DFT (PBEsol) run on barium magnesium nitride (BaMg2N2) [No. 164], at 6 GPa finished: atomic volume = 14.6 Å³/atom
SevenNet-0+D3(BJ) (machine-learned potential) run on SiSn [No. 187] finished: atomic volume = 26.9 Å³/atom